Computed values

| formula | case | functional | remark | result |
|---|---|---|---|---|
| stack of two identically oriented MoSi2N4 monolayers in the AbBcBbA BcCaCcB arrangement | under a normal load of 2 GPa, stacking sequence read from the bottom, uppercase = anion | LDA | not checked against measurements | computed band gap 1.48 eV |
| t-ZrO2:Na (P42/nmc) with 6.25% Na on the cation sublattice and 4.69% charge-compensating V_O on the O sublattice | zero pressure, one Zr30Na2O61 SQS | HSE06 on r²SCAN+rVV10 geometries | not checked against measurements | computed band gap (counting any defect levels) 5.50 eV |
| Pbca HfO2 with 6.25% La on the cation sublattice, charge-compensating vacancies on 1.56% of O sites and plane-by-plane dopant filling of adjacent cation planes perpendicular to the polar phase's b axis | relaxed lattice, Hf30La2O63 simulation cell | HSE06 on r²SCAN+rVV10 geometries | not checked against measurements | computed band gap (counting any defect levels) 5.74 eV |
| polar orthorhombic (Pca21) Hf0.25Zr0.75O2 with Mg on 3.12% of the cation sites and compensating vacancies on 1.56% of the O sites | stress-free, one quasi-random Zr24Hf7MgO63 cell, uniform polarization reversal through the tetragonal structure | HSE06 on r²SCAN+rVV10 geometries | - | computed band gap (at the transition state) 5.53 eV |
| polar orthorhombic (Pca21) HfO2 with Ba on 6.25% of the cation sites and W on 6.25% of the cation sites | stress-free, one quasi-random Hf28Ba2W2O64 cell, lowest unconstrained path found for polarization reversal in 32 formula units | HSE06 on r²SCAN+rVV10 geometries | the saddle is unconfirmed | computed band gap (at the transition state) 3.86 eV |
| non-polar orthorhombic (Pbcn) HfO2 with Se on 1.56% of the anion sites | relaxed lattice, Hf32O63Se simulation cell | LDA | not checked against measurements | computed band gap (counting any defect levels) 3.47 eV |
| NaCl-type Zn0.67Mg0.33O with Ca substituting 4.17% of the cations | zero pressure, one Zn30Mg16Ca2O48 SQS | GGA-PBEsol | the same calculation in HSE06 missed its lab check | computed band gap (counting any defect levels) 1.67 eV |
| tetragonal (P42/nmc) HfO2 with Y on 12.5% of the cation sites and Mo on 6.25% of the cation sites | stress-free, one quasi-random Hf26Y4Mo2O64 cell | HSE06 on r²SCAN+rVV10 geometries | not checked against measurements; the tetragonal cell is distorted, and is tetragonal only on average | computed band gap (counting any defect levels) 3.61 eV |
| Ruddlesden-Popper phase Sr5Ti4O13 with 2 La-for-Sr and 2 Sc-for-Ti substitutions per 2 formula units | lowest-energy configuration in the search, zero-stress geometry, symmetry P-1 | GGA-PBEsol | not checked against measurements | computed band gap 2.00 eV |
| GaN:Mg,Si (8.33 and 8.33 cat%, respectively), layered hexagonal structure with the layers fixed flat | wz (0001) in-plane lattice, ε∥ = -2%, 1 SQS, Ga40Mg4Si4N48 | HSE06 on r²SCAN+rVV10 geometries | this method missed its lab check | computed band gap (counting any defect levels) 3.15 eV |
| wurtzite GaN with Be on 8.33% of the cation sites and Ti on 8.33% of the cation sites | stress-free, one quasi-random Ga40Be4Ti4N48 cell | HSE06 on r²SCAN+rVV10 geometries | this method missed its lab check | computed band gap (counting any defect levels) 2.93 eV |
| Sr,Nb-codoped polar orthorhombic ZrO2 (Pca2₁) with 6.25% Sr and 12.5% Nb on the cation sites | zero pressure, one Zr26Nb4Sr2O64 SQS | HSE06 on r²SCAN+rVV10 geometries | not checked against measurements | computed band gap (counting any defect levels) 4.57 eV |
| HfO2 (polar orthorhombic, No. 29) doped with Al on 6.25% of cation sites and H on 3.12% of anion sites | no applied stress, one quasirandom Hf30Al2O62H2 supercell, lowest-energy route found for polarity inversion of 32 f.u., path unconstrained | HSE06 on r²SCAN+rVV10 geometries | - | computed band gap (at the transition state) 6.08 eV |
| antipolar orthorhombic (Pbca) ZrO2 with uncompensated vacancies on 3.12% of the O sites | clamped to the polar phase's (111) plane at -2% biaxial strain, in its own lowest orientation, Zr32O62 cell | HSE06 on r²SCAN+rVV10 geometries | not checked against measurements | computed band gap (counting any defect levels) 1.93 eV |
| lanthanum and tantalum co-doped ZrO2, monoclinic P21/c polymorph, 6.25% and 6.25% of cation sites respectively | εxx = εyy = +2% referred to the polar phase's (001) plane, this phase's own lowest-energy orientation, one SQS realization, Zr28La2Ta2O64 | LDA | not checked against measurements | computed band gap (counting any defect levels) 3.49 eV |
| tetragonal P42/nmc phase of Hf0.5Zr0.5O2 with Al (3.12% of cation sites) and Sc (3.12% of cation sites), charge-balanced by vacancies on 1.56% of the O sublattice | zero pressure, one Hf15Zr15AlScO63 SQS | HSE06 on r²SCAN+rVV10 geometries | not checked against measurements | computed band gap (counting any defect levels) 5.71 eV |